Calculated properties

With DFT-PBEsol, we obtain for Ti-substituted wurtzite Zn0.67Mg0.33O (cation-site fraction 2.08%) with compensating cation vacancies (cation-site fraction 2.08%) (stress-free, one quasi-random Zn30Mg16TiO48 cell) (remark: not checked against measurements) a k_t² of 12.6 %. With rev-vdW-DF2, we obtain for the reaction Rh(C2H5)(CO)2* + H* → Rh(CO)2* + C2H6* on the Al/Rh-terminated RhAl(110) surface (remark: this method puts whole depositions too far uphill) a ΔE_r (each adsorbed species calculated separately) of -0.52 eV. Calculations on an O atom (neighbours Ga at 1.89 Å (which has 4 O), In at 2.03 Å (4 O), Zn at 2.09 Å (4 O); 2.01 Å from the defect) at an O vacancy (charge 0; the missing O was bonded to 1 In, 2 Ga and 1 Zn; nearest metals Zn at 1.7 Å, Ga at 1.8 Å, Ga at 1.9 Å, In at 2.5 Å and Zn at 3.7 Å) in amorphous InGaZnO4 with a low mass density of 5.24 g cm⁻³ with DFT (r2SCAN) (remark: such values missed their lab check; a learned potential made the glass; the sign means little, as η is near 1) yield an oxygen-17 quadrupolar coupling C_Q of 5.10 MHz and an EFG asymmetry parameter η of 0.93. With rev-vdW-DF2//r2SCAN+rVV10, we obtain for the etch step *AlCl + HCl(g) → *AlCl-Cl + H (on 1 N) (HCl splitting its H-Cl bond; once the site has reacted with 1 HCl) on bare AlN(10-10) slab (0.93 nm² cell) (remark: not checked against measurements; other bonds change too; the product isn't quite the equation's) a relative energy of the product (separated reactants = 0) of -2.77 eV. With DFT (r2SCAN), we obtain for Pb_i in amorphous SiO2 (charge +1, mean over cells) (remark: a learned potential made the glass) a Bader charge of lead (Pb) at the saddle point of the diffusion hop of 0.85 e, a saddle-point net spin moment for migration of 1 Bohr magnetons, a Pb nearest-neighbor distance at the top of the migration barrier of 2.52 Å and a glass strain energy at the top of the migration barrier of 0.65 eV. Calculations on the reaction HfCpCl3 → Hf(C5H5)Cl2* + Cl* (HfCpCl3 = trichloro(cyclopentadienyl)hafnium) at a full inhibitor layer of aniline (bound by aniline → C6H6N* + ½ H2; 1.9 per nm²) on Ru(0001) (clean surface) (1.57 nm² cell) with rev-vdW-DF2//r2SCAN+rVV10 (remark: not checked against measurements; the inhibitors move aside, over an unknown barrier) yield a reaction energy before product desorption, relative to the separated reactants of -1.00 eV. With LC-ωPBE-D3(BJ)/SMD//B3LYP-D4, we obtain for the aqueous reaction H2O2 + SiH(OH)2(SiH3) → H2O + SiH(OH)2(OSiH3) (undissociated molecules at 1 mol/L in pure water, no explicit solvent) (remark: checked against only a few measurements) a reaction free energy at 25 °C of -536.9 kJ/mol. With harmonic transition-state theory on RPBE//rev-vdW-DF2, we obtain for the reaction Mo(CH2CHCH2)Cp(CO)2* → Mo(CH2CHCH2)(CO)2* + (Cp)* on Mo(110) precovered with 1.7 (Cp) per nm² (1.75 nm² cell) (remark: a lower path may have been missed; only an estimate, as no saddle converged; may be too fast, as any rise to the separated fragments isn't counted; DFT didn't follow the whole path) a base-10 logarithm of the reaction probability per incident gas molecule at 300 °C, if not blocked by the layer of -6.4.